Calculated properties

crystal; symmetry; system; functional; remark; result
1T-vanadium disulfide; P-3m1; W replacing vanadium (W_V), substitution level 1/9; PBEsol+DMFT; -; "highest long-lived on-site d-electron moment in the paramagnetic (PM) phase 0.342 μ_B; largest instantaneous d-electron local moment 1.837 μ_B"
YScSb(100) slab; P4/nmm; 10.7 Å thin film; hybrid DFT (HSE06); doubtful: it includes the strain energy of another functional's geometry; surface energy σ 1.22 J/m^2
MgAl2Te4; C2; -; B3PW91; -; calculated bandgap 3.43 eV
SrSnCdSb2; Cmc21; -; hybrid DFT (HSE06); doubtful: it includes the strain energy of another functional's geometry; formation energy per atom -0.47 eV per atom
Mn5Ga6; Immm; -; DFT (r2SCAN); -; formation energy per atom -0.17 eV per atom
SrHfZr2N4; R3m; Ti replacing Zr (Ti_Zr) (site 2 of 2), substitution level 1/8; DFT (r2SCAN); -; "lattice constant a 3.269 Å; unit-cell parameter c 33.51 Å; mean dopant–neighbour distance over the 6 closest atoms 2.213 Å; change in average atomic volume -1.323 %"
YScCSe; P63mc; (11-20) surface, 5.4 Å film; DFT (r2SCAN); -; ionisation energy 3.85 eV
Sc2In3GaN6; C2/m; neutral vacant N site (Va_N) (next to 4 In and 2 Sc), periodic cell with 36 atoms; DFT (r2SCAN); -; "average outward displacement of the defect's nearest neighbors 0.008 Å; maximum host-atom displacement Δr_max 0.110 Å"
Zr2Ta3Ge4; P21/c; -; DFT (r2SCAN); -; shortest interatomic distance d_min 2.570 Å
A15 Nb3Te; -; Li replacing Nb (Li_Nb), 16.7% Li substitution; hybrid DFT (HSE06); -; density of states within about 0.4 eV of the Fermi energy 0.498 states/eV per atom
Al2GeO5; Cmcm; -; DFT (PBEsol); -; formation energy per atom -2.60 eV per atom
double perovskite LiLa2RuO6; -; -; BLYP; not the ground state; "calculated widest gap in the density of states around E_F 0.284 eV; calculated E_gap (HOMO-LUMO) 0.284 eV"
BaSO4; Pnma; (001) surface, 10.7 Å film; r2SCAN+D3(BJ)-ATM; -; ionisation energy 6.93 eV
V5Mo4Rh(101) slab; P4/mmm; 11.9 Å thin film; DFT (r2SCAN); -; density of states within about 0.2 eV of the Fermi energy 0.929 states/eV per atom
RbPdF6(11-20) slab; R-3m; 11.6 Å thin film; PET-MAD-S 1.6 (machine-learned potential); -; surface energy σ 0.14 J/m^2
BaScAs; P4/nmm; (101) surface, 11.9 Å film; hybrid DFT (HSE06); -; electron work function 2.27 eV
MgZnHfO4; Imma; neutral Mg-on-Hf antisite, 28-atom cell, from the pure elements; MACE-MPA-0 (machine-learned potential); -; formation enthalpy 5.96 eV
La2RhIn8; P4/mmm; Ag replacing In (Ag_In) (site 2 of 3), 6.25% Ag substitution; rev-vdW-DF2; doubtful: the average over energy may be far from the value at the Fermi level itself, and can even change the other way; density of states within about 0.4 eV of the Fermi energy 0.430 states/eV per atom
Rh2InSn(100) slab; I4/mmm; 6.5 Å thin film; hybrid DFT (HSE06); -; electron work function 4.53 eV
Hg2ZnSTe2(100) slab; I-4m2; 8.7 Å thin film; DFT (PBEsol); -; conduction band minimum below the vacuum level 4.40 eV
NbPd6Zn; P4/mmm; -; SOGGA; -; calculated bandgap 0.00 eV
MgZnTe2; -; (110) slab, about 11 Å thick, with selenium in place of the outermost tellurium; hybrid DFT (HSE06); -; conduction band minimum below the vacuum level 3.45 eV
Nb4O5(001) slab; P42/nmc; 9.6 Å thin film; hybrid DFT (HSE06); doubtful: it includes the strain energy of another functional's geometry; surface energy σ 2.07 J/m^2
UPdSn; P63/mmc; (10-10) surface, 4.3 Å film; PBEsol+D3(BJ); doubtful: it includes the strain energy of another functional's geometry; surface energy σ 2.06 J/m^2
Co2NiAgAl4; Cmmm; neutral Ag on the Al site (Ag_Al), 32-atom host supercell, chemical potentials taken from the elemental phases; TM; doubtful: it includes the strain energy of another functional's geometry; formation enthalpy 1.40 eV
Zr2Ti2NbN5; R-3m; -; rMS-RPBEl; -; density of states within about 0.4 eV of the Fermi energy 0.398 states/eV per atom
In2PbF4; I4/mmm; two-dimensional (2D) nanosheet, 4L; r2SCAN+rVV10; -; "mean distance to the closest neighbouring atom 2.459 Å; thickness excluding van der Waals radii 29.60 Å; average interlayer spacing 7.923 Å"
ScCu8Sn3; P3m1; neutral Cu vacancy (site 3 of 4), 36-atom cell, from the pure elements; PET-MAD-S 1.6 (machine-learned potential); -; formation enthalpy 0.76 eV
GaAl2N2As; P3m1; neutral N vacancy (site 1 of 4), 48-atom cell, from the pure elements; BEEF-vdW; doubtful: it includes the strain energy of another functional's geometry; formation enthalpy 1.89 eV
YPd6Cu6; C2/m; Au replacing Pd (Au_Pd) (site 3 of 3), substitution level 1/12; r2SCAN+SOC; doubtful: it includes the strain energy of another functional's geometry; substitution energy 0.07 eV
V6PtNi; Pm-3; -; DFT (PBEsol); -; density of states within about 0.4 eV of the Fermi energy 1.263 states/eV per atom
Mg2SeIBr; C2/m; -; rVV10; -; "G_Hill 12.97 GPa; isotropic Young's modulus in the Voigt–Reuss–Hill (VRH) scheme 33.67 GPa; highest Γ-point phonon frequency of the simulation cell 308.1 1/cm; excess enthalpy over a mechanical mixture of P-3m1 Mg2SeI2 and P-3m1 Mg2SeBr2 -0.227 meV per atom; VRH Poisson's ratio 0.298"